Task: estimate the DFT-PBEsol result for CuAu2Te4 in C2/m.
Answer: closest atom–atom distance 2.675 angstrom

Task: estimate the DFT-PBEsol result for a substitutional Ru impurity at the Pt site (Ru_Pt) in L12 Fe3Pt in Pm-3m (on 1 of 8 sublattice sites).
Answer: N(E) within ~0.4 eV of EF 1.362 states/eV per atom, spin polarisation near the Fermi level -11.64 % and maximum site-projected spin moment 2.564 Bohr magnetons

Task: estimate the HSE12s result for the (11-20) facet of rhombohedral FePt2Au in R-3m (5.5-Å-thick slab).
Answer: work function 4.87 eV

Task: estimate the vdW-DF2 result for the (110) surface of TiMn2Sb in Fm-3m (4.2 Å film) (remark: doubtful: it includes the strain energy of another functional's geometry).
Answer: γ_surf 0.68 J m⁻²

Task: estimate the DFT-HSE06 result for a substitutional N impurity at the As site (N_As) (next to 4 In) in rhombohedral In3Ga2As2Sb3 in R3m (on 1 of 8 sublattice sites).
Answer: substitutional energy 2.41 eV

Task: estimate the DFT (LDA) result for rocksaline MgMoN2.
Answer: theoretical widest DOS gap near the Fermi level EF 0.743 eV and theoretical gap between the highest occupied and lowest unoccupied levels 0.743 eV

Task: estimate the DFT-PBEsol result for the (110) facet of C49 titanium disilicide in Cmcm (17.0-Å-thick slab).
Answer: work function 3.41 eV
Measurements on TiSi2 (Fddd) find a work function of 3.95 eV.

Q: What does r2SCAN+D3(BJ) give for a neutral missing Sc atom (V_Sc) in monoclinic Na2YScSe4 in P2/m (32-atom supercell, referenced to the pure elements)?
A: The defect formation energy is 8.67 eV.

Task: estimate the r2SCAN+D3(BJ) result for a substitutional Bi impurity at the Hg site (Bi_Hg) in monoclinic CdHg2S3 in C2 (on 1 of 8 sublattice sites).
Answer: a 6.868 angstrom, unit-cell edge length b 4.098 angstrom, lattice constant c 9.809 angstrom, doped-site bond distance d_avg, averaged over the 2 nearest neighbours 2.758 angstrom and atomic volume change ΔΩ/Ω0 -2.075 %

Q: What does optB88-vdW give for the (110) facet of tetragonal Ti2MoNi in P4/mmm (8.7-Å-thick slab)?
A: The N(E) within ~0.2 eV of EF is 1.067 states/eV per atom.

Task: estimate the r2SCAN+SOC result for a neutral Sn self-interstitial (Sn_i) in monoclinic Pb6Sn2Se7Te in Pm (32-atom supercell, referenced to the pure elements) (remark: doubtful: it includes the strain energy of another functional's geometry).
Answer: defect formation energy 2.03 eV

Q: What does DFT-HSE06 give for the (11-20) facet of trigonal Pb2CdSeTe2 in P3m1 (6.6-Å-thick slab)?
A: The conduction band minimum below the vacuum level is 4.00 eV.